We ran r²SCAN+U on cubic Rb2LiPuCl6 (#225) and found that its energy above hull is 32 meV/atom and its density is 3.64 g/cm³.

We ran DFT (r2SCAN) on tetragonal Ti2Ta5 (#139) and found that its field gradient Vzz (Ti) is 0.46 ×10²¹ V/m², its field gradient's asymmetry (Ti) is 0.40, its quadrupole coupling size (Ti) is 2.77 MHz and its highest NQR line (Ti) is 0.584 MHz.

When orthorhombic Sc2ZrCo (#63) is calculated with DFT (r2SCAN), the plasma frequency is 2.77 eV, the rms Fermi velocity is 2.74 ×10⁵ m/s, the resistivity times mean free path is 19.2 ×10⁻¹⁶ Ω m², the lowest plasma frequency is 1.45 eV, the highest plasma frequency is 3.97 eV and the resistivity times mean free path along best axis is 9.93 ×10⁻¹⁶ Ω m².

When tetragonal Ti10PtSb5 (#97) is calculated with DFT (r2SCAN), the elastic constant (C11) is 245 GPa, the elastic constant (C12) is 104 GPa, the elastic constant (C13) is 69.2 GPa, the elastic constant (C33) is 234 GPa, the elastic constant (C44) is 50.8 GPa and the elastic constant (C66) is 86.9 GPa.

We ran DFT (r2SCAN) on 119Sn Mössbauer spectroscopy of rhombohedral In15SnO24 (#148) and found that its isomer shift against CaSnO3 or SnO2 (Sn) is 0.37 mm/s, its quadrupole splitting (Sn) is -0.60 mm/s, its field gradient Vzz (Sn) is 7.29 ×10²¹ V/m² and its field gradient's asymmetry (Sn) is 0.00.

When monoclinic Zn4SiS6 (#9) is calculated with DFT (r2SCAN), the mean Bader basin volume (Zn) is 13.1 Å³, the mean Bader basin volume (Si) is 5.0 Å³ and the mean Bader basin volume (S) is 26.6 Å³.

When monoclinic PbPu2Cl8 (#12) is calculated with r²SCAN+rVV10, the energy above hull is 86 meV/atom, the cohesive energy is 4.05 eV/atom, the density is 4.86 g/cm³ and the formation energy with spin-orbit coupling is -2.095 eV/atom.

We ran r²SCAN+rVV10 shifted to the HSE06 gap on trigonal TlPbTmCl6 (#163) and found that its refractive index at long wavelengths is 1.86, its electronic permittivity is 3.48, its refractive index at 589 nm is 1.91, its birefringence at long wavelengths is 0.051, its birefringence at 589 nm is 0.057 and its Abbe number is 26.

We ran DFT (r2SCAN) on cubic TiIr2Be (#225) and found that its interband ε2 (3 eV) is 17 and its interband ε2 (5 eV) is 13.

We ran r²SCAN+U on rhombohedral FrRa2Ni2F9 (#160) and found that its electron mass (in the ab plane) is 8.7 m_e.

When tetragonal V3S (#121) is calculated with DFT (r2SCAN), the permittivity at 633 nm (ε1) is -3.2 and the permittivity at 633 nm (ε2) is 34.

We ran r²SCAN+U on tetragonal half-doped LSMO (#121) and found that its unscreened plasma energy of free electrons is 3.34 eV, its least unscreened plasma energy over polarisations is 3.07 eV, its lowest plasmon is 2.29 eV, its width of clear window above plasmon is 0.00 eV, its sunlight absorbed by an opaque piece is 70 % and its daylight through a 10 nm film is 75 %.